DFT results

CrGeOS in Amm2 by r²SCAN+rVV10 => average Bader volume of Cr 10.0 Å^3, average Bader volume of Ge 17.9 Å^3, average Bader volume of O 11.7 Å^3, average Bader volume of S 20.2 Å^3
In8Ga6Sn in R-3 by r²SCAN => volume 23.9 Å³/atom